DFT results

Y<sub>2</sub>Cu<sub>2</sub>Sn (Cmmm, no. 65), 119Sn Mössbauer spectrum by r2SCAN -> isomeric shift of Sn referred to CaSnO<sub>3</sub> or SnO<sub>2</sub> 1.81 mm/s, quadrupole splitting ΔE<sub>Q</sub> of Sn -1.29 mm/s, electric field gradient V<sub>zz</sub> at Sn 15.3 ×10²¹ V/m², (V<sub>xx</sub> − V<sub>yy</sub>)/V<sub>zz</sub> at the Sn site 0.33
MgInSn<sub>2</sub> (P4/mmm, no. 123), 119Sn Mössbauer spectrum by r2SCAN -> isomeric shift of Sn referred to CaSnO<sub>3</sub> or SnO<sub>2</sub> 2.67 mm/s, quadrupole splitting ΔE<sub>Q</sub> of Sn 0.41 mm/s, electric field gradient V<sub>zz</sub> at Sn -4.90 ×10²¹ V/m², (V<sub>xx</sub> − V<sub>yy</sub>)/V<sub>zz</sub> at the Sn site 0.00
Y<sub>6</sub>Sn<sub>2</sub>ON (Fm-3m, no. 225), 119Sn Mössbauer spectrum by r2SCAN -> isomeric shift of Sn referred to CaSnO<sub>3</sub> or SnO<sub>2</sub> 1.58 mm/s, quadrupole splitting ΔE<sub>Q</sub> of Sn 0.00 mm/s
SnIrTe4 (C2/m), 119Sn Mössbauer spectrum by r²SCAN+rVV10 -> isomeric shift of Sn referred to CaSnO<sub>3</sub> or SnO<sub>2</sub> 2.10 mm/s, quadrupole splitting ΔE<sub>Q</sub> of Sn 0.59 mm/s, electric field gradient V<sub>zz</sub> at Sn -6.27 ×10²¹ V/m², (V<sub>xx</sub> − V<sub>yy</sub>)/V<sub>zz</sub> at the Sn site 0.90
Sc<sub>5</sub>ZrSn<sub>3</sub> (P6<sub>3</sub>/mcm, no. 193), 119Sn Mössbauer spectrum by r2SCAN -> isomeric shift of Sn referred to CaSnO<sub>3</sub> or SnO<sub>2</sub> 1.66 mm/s, quadrupole splitting ΔE<sub>Q</sub> of Sn -0.24 mm/s, electric field gradient V<sub>zz</sub> at Sn 2.77 ×10²¹ V/m², (V<sub>xx</sub> − V<sub>yy</sub>)/V<sub>zz</sub> at the Sn site 0.41
Ag<sub>4</sub>Sn<sub>3</sub>Te<sub>8</sub> (R-3m, no. 166), 119Sn Mössbauer spectrum by r²SCAN+rVV10 -> isomeric shift of Sn referred to CaSnO<sub>3</sub> or SnO<sub>2</sub> 2.06 mm/s, quadrupole splitting ΔE<sub>Q</sub> of Sn -0.24 mm/s, electric field gradient V<sub>zz</sub> at Sn 2.77 ×10²¹ V/m², (V<sub>xx</sub> − V<sub>yy</sub>)/V<sub>zz</sub> at the Sn site 0.46
La2Au4SnGe3 (P-4m2), 119Sn Mössbauer spectrum by r2SCAN -> isomeric shift of Sn referred to CaSnO<sub>3</sub> or SnO<sub>2</sub> 2.02 mm/s, quadrupole splitting ΔE<sub>Q</sub> of Sn 1.13 mm/s, electric field gradient V<sub>zz</sub> at Sn -13.6 ×10²¹ V/m², (V<sub>xx</sub> − V<sub>yy</sub>)/V<sub>zz</sub> at the Sn site 0.00
LaPdAuSn (P6<sub>3</sub>mc, no. 186), 119Sn Mössbauer spectrum by r2SCAN -> isomeric shift of Sn referred to CaSnO<sub>3</sub> or SnO<sub>2</sub> 1.78 mm/s, quadrupole splitting ΔE<sub>Q</sub> of Sn -0.07 mm/s, electric field gradient V<sub>zz</sub> at Sn 0.87 ×10²¹ V/m², (V<sub>xx</sub> − V<sub>yy</sub>)/V<sub>zz</sub> at the Sn site 0.00
RbLiSnTe<sub>2</sub> (C2/m, no. 12), 119Sn Mössbauer spectrum by r²SCAN+rVV10 -> isomeric shift of Sn referred to CaSnO<sub>3</sub> or SnO<sub>2</sub> 2.97 mm/s, quadrupole splitting ΔE<sub>Q</sub> of Sn 0.71 mm/s, electric field gradient V<sub>zz</sub> at Sn -8.22 ×10²¹ V/m², (V<sub>xx</sub> − V<sub>yy</sub>)/V<sub>zz</sub> at the Sn site 0.54
TlSn<sub>2</sub>Br<sub>5</sub> (I4/mcm, no. 140), 119Sn Mössbauer spectrum by r²SCAN+rVV10 -> isomeric shift of Sn referred to CaSnO<sub>3</sub> or SnO<sub>2</sub> 3.97 mm/s, quadrupole splitting ΔE<sub>Q</sub> of Sn -1.03 mm/s, electric field gradient V<sub>zz</sub> at Sn 11.5 ×10²¹ V/m², (V<sub>xx</sub> − V<sub>yy</sub>)/V<sub>zz</sub> at the Sn site 0.69
CaRuSn<sub>4</sub> (I4/mcm, no. 140), 119Sn Mössbauer spectrum by r2SCAN -> isomeric shift of Sn referred to CaSnO<sub>3</sub> or SnO<sub>2</sub> 2.19 mm/s, quadrupole splitting ΔE<sub>Q</sub> of Sn 1.04 mm/s, electric field gradient V<sub>zz</sub> at Sn -11.1 ×10²¹ V/m², (V<sub>xx</sub> − V<sub>yy</sub>)/V<sub>zz</sub> at the Sn site 0.92
MgTi<sub>2</sub>Sn (P4/mmm, no. 123), 119Sn Mössbauer spectrum by r2SCAN -> isomeric shift of Sn referred to CaSnO<sub>3</sub> or SnO<sub>2</sub> 1.58 mm/s, quadrupole splitting ΔE<sub>Q</sub> of Sn 0.50 mm/s, electric field gradient V<sub>zz</sub> at Sn -5.64 ×10²¹ V/m², (V<sub>xx</sub> − V<sub>yy</sub>)/V<sub>zz</sub> at the Sn site 0.64
Mg<sub>8</sub>AuSn<sub>2</sub> (Immm, no. 71), 119Sn Mössbauer spectrum by r2SCAN -> isomeric shift of Sn referred to CaSnO<sub>3</sub> or SnO<sub>2</sub> 1.96 mm/s, quadrupole splitting ΔE<sub>Q</sub> of Sn 0.16 mm/s, electric field gradient V<sub>zz</sub> at Sn -1.79 ×10²¹ V/m², (V<sub>xx</sub> − V<sub>yy</sub>)/V<sub>zz</sub> at the Sn site 0.65
Ti<sub>5</sub>Sn<sub>2</sub>As<sub>2</sub> (Cmce, no. 64), 119Sn Mössbauer spectrum by r2SCAN -> isomeric shift of Sn referred to CaSnO<sub>3</sub> or SnO<sub>2</sub> 1.89 mm/s, quadrupole splitting ΔE<sub>Q</sub> of Sn -1.58 mm/s, electric field gradient V<sub>zz</sub> at Sn 17.4 ×10²¹ V/m², (V<sub>xx</sub> − V<sub>yy</sub>)/V<sub>zz</sub> at the Sn site 0.77
Sc<sub>2</sub>Co<sub>5</sub>SnB<sub>2</sub> (P4/mbm, no. 127), 119Sn Mössbauer spectrum by r2SCAN -> isomeric shift of Sn referred to CaSnO<sub>3</sub> or SnO<sub>2</sub> 1.33 mm/s, quadrupole splitting ΔE<sub>Q</sub> of Sn -1.01 mm/s, electric field gradient V<sub>zz</sub> at Sn 12.1 ×10²¹ V/m², (V<sub>xx</sub> − V<sub>yy</sub>)/V<sub>zz</sub> at the Sn site 0.00
Ag<sub>14</sub>AuSn (Amm2, no. 38), 119Sn Mössbauer spectrum by r2SCAN -> isomeric shift of Sn referred to CaSnO<sub>3</sub> or SnO<sub>2</sub> 2.01 mm/s